compound	space group	theory	cell volume per atom [Å³ per atom]
AgMgCl3	R-3, no. 148	DFT-PBEsol	21.5